Calculated properties

With CCSD(T)//ωB97X-D3(BJ), we obtain for the dissociative (e,2e) reaction of gas-phase LiBr leading to Br⁺ and atomic Li (remark: not checked against measurements) a thermochemical threshold energy at 0 K of 15.87 eV.
With r2SCAN on r2SCAN+rVV10 geometries, we obtain for a Ti atom (bonded to 4 Cl, and to 3 O of the surface) of intact adsorbed TiCl4 on hydroxyl-covered (0001) face of alpha-Al2O3 bearing 15.3 bridged OH groups per square nanometre (surface coverage 0.73 nm⁻²) (remark: less sure, as electrons probably drifted into a level that the hole pulls down) a Bader charge of Ti (with the core hole, counting its charge) of 1.86 e and an adsorbate's gain of Bader electrons with the core hole (which overstates the charge transfer) of 0.45.
With ωB97M-V without VV10//ωB97X-D3(BJ), we obtain for gaseous Zr(OtBu)2 (name: bis(tert-butoxo)zirconium) (remark: spin-contaminated) a dipole moment of 2.09 D.
Calculations on an O atom (bonded to 4 In; 4.00 Å from the defect) at an O vacancy (charge 0; the missing O was bonded to 1 In and 2 Ga; nearest metals Ga at 1.5 Å, In at 1.9 Å, Ga at 2.4 Å, Ga at 2.7 Å and Ga at 3.5 Å) in amorphous In-Ga-O with In:Ga = 3:1 with r²SCAN (remark: not checked against measurements; a learned potential made the glass; with the core hole its sign may differ) yield an initial-state O 1s binding-energy shift (relative to its element's mean in the defect-free film) of -0.05 eV and an initial-state O 1s binding-energy shift (relative to the same atom without the defect) of -0.03 eV.
Calculations on a Zn atom (neighbours O at 1.88, 1.96 and 2.00 Å; nearest metal In at 3.02 Å; 2.09 Å from the defect) at an O vacancy (charge +1; the missing O was bonded to 1 In and 2 Zn; nearest metals Zn at 2.1 Å, Zn at 2.2 Å, In at 2.2 Å, Zn at 3.5 Å and In at 5.0 Å) in underdense amorphous InGaZnO4 of density 5.24 g/cm³ with HSE06 on r2SCAN geometries (remark: a learned potential made the glass; this form is never the stable one in HSE06) yield a net s spin on the atom (in its PAW sphere) of 0.008 electrons, a net p spin on the atom (in its PAW sphere) of 0.009 electrons and a net d spin on the atom (in its PAW sphere) of 0.011 electrons.
With r2SCAN-D4/SMD//B3LYP-D4, we obtain for aqueous Ti–N bond cleavage by H2O2 (O–O bond intact) in the Ti(OH)3-NHTi(OH)3 cluster model of an oxidized titanium nitride surface (3 additional explicit water molecules, 1 M etchant, pathway in which the metal first binds the incoming group) (remark: this method missed its lab check; in ωB97M-V/SMD it lies below a neighboring minimum, so is no barrier from that side; includes the metal's uptake of water; the metal may hold too few waters; forms with a further bridge, which can be much lower, were left out) a Gibbs energy of the third transition state relative to the separated reactants (Ti-O forms and H transfer, 25 °C) of -52.4 kJ/mol.
With r²SCAN, we obtain for the V_Sn–V_O center in rutile tin dioxide (P42/mnm, No. 136) (charge state -2) (remark: such values missed their lab check, which had only other elements) an initial-state Sn 3d binding-energy shift from the perfect crystal (one atom 2.6 Å from the defect's centre) of -0.33 eV, an initial-state Sn 3d binding-energy shift from the perfect crystal (one atom 3.0 Å from the defect's centre) of 0.13 eV, an initial-state Sn 3d binding-energy shift from the perfect crystal (one atom 3.9 Å from the defect's centre) of -1.48 eV, an initial-state Sn 3d binding-energy shift from the perfect crystal (one atom 4.1 Å from the defect's centre) of -0.95 eV and an initial-state Sn 3d binding-energy shift from the perfect crystal (one atom 4.6 Å from the defect's centre) of -1.00 eV.
Calculations on the gas-phase reaction InCl(OiPr)2 → InCl(OiPr) + OiPr with a collision-limit estimate on ωB97M(2)//PBE0-D3(BJ) (remark: not checked against measurements) yield a log10 of an upper bound on the high-pressure rate constant in s⁻¹ (200 °C) of -13.4, a log10 of an upper bound on the high-pressure rate constant in s⁻¹ (300 °C) of -7.5 and a log10 of an upper bound on the high-pressure rate constant in s⁻¹ (400 °C) of -3.4.
Calculations on the carbon–vanadium neutral-atom pair in isolation (lowest electronic state found, relative to the separated-atom limit) with scalar-relativistic LDA (remark: not checked against measurements) yield an interaction energy (0.1 Å apart) of 10046.8 eV, an interaction energy (0.125 Å apart) of 7039.3 eV, an interaction energy (0.15 Å apart) of 5173.4 eV, an interaction energy (0.2 Å apart) of 3021.1 eV, an interaction energy (0.25 Å apart) of 1880.7 eV and an interaction energy (0.3 Å apart) of 1234.7 eV.
With HSE06, we obtain for interstitial hydrogen (H_i) diffusion in hexagonal lanthanum oxide (path: the lowest for long-range travel within one plane, charge +1) (remark: a rival form or path lies close; not checked against measurements) a lowest principal value of the saddle's elastic dipole less the ground state's orientation average (positive if it expands the crystal) of -8.0 eV, a middle principal value of the saddle's elastic dipole less the ground state's orientation average (positive if it expands the crystal) of -4.1 eV and a highest principal value of the saddle's elastic dipole less the ground state's orientation average (positive if it expands the crystal) of 3.7 eV.
Calculations on GaMe3 adsorbed on amorphous SiO2 with 4.1 OH per nm² (molecularly adsorbed at 0.69 per nm²) with r2SCAN+rVV10 (remark: this method missed its lab check; one small patch, and a learned potential made the glass; the surface is metastable, as it has a lower form) yield an adsorption energy (negative if bound) of -0.80 eV.
Calculations on H_i in β-silicon nitride (P63/m, No. 176) (charge 0, spin 1/2, about C3h symmetry, nucleus: H with 3 N at 2.43 to 2.44 Å and 3 Si at 2.68 to 2.69 Å, part of the defect and with the most spin) with DD-PBE0 on HSE06 geometries (remark: this charge is never the stable one) yield an isotropic ¹H hyperfine coupling a of 1375 MHz, an axial ¹H hyperfine coupling b (A∥ = a + 2b) of 1.20 MHz and a net spin on the atom (in its Voronoi cell) of 0.812 electrons.
Calculations on the elementary step N2O* + * → N2* + O* on Ir(111) with harmonic transition-state theory on optB88-vdW//rev-vdW-DF2 (remark: the same calculation in rev-vdW-DF2 missed its lab check on barriers) yield a log10 of the forward rate constant in s⁻¹ (200 °C) of 13.0, a log10 of the forward rate constant in s⁻¹ (300 °C) of 13.0, a log10 of the forward rate constant in s⁻¹ (400 °C) of 13.1, a log10 of the backward rate constant in s⁻¹ (300 °C, per site at unit coverages) of -7.9 and a log10 of the reaction probability per collision from the gas (300 °C) of 0.0.
With PW6B95-D3(BJ)//ωB97X-D3(BJ), we obtain for the gas-phase ligand exchange Pt(MeCp)(CH3)3 + Zn(C2H5)2 → Pt(C2H5)(MeCp)(CH3)2 + Zn(C2H5)(CH3) (remark: not checked against measurements) a reaction enthalpy at 298 K of -21.0 kJ/mol.
With optB88-vdW//rev-vdW-DF2, we obtain for rock salt niobium carbide (remark: not checked against measurements) a harmonic free energy of formation at 200 °C of -0.622 eV/atom, a harmonic free energy of formation at 300 °C of -0.621 eV/atom and a harmonic free energy of formation at 400 °C of -0.620 eV/atom.
With r2SCAN+rVV10//rev-vdW-DF2, we obtain for the surface step CH2CCH2* + O* → CH2CCH* + OH* on the (0001) face of ruthenium (remark: the same calculation in rev-vdW-DF2 missed its lab check) an activation barrier from the separately adsorbed reactants of 1.54 eV.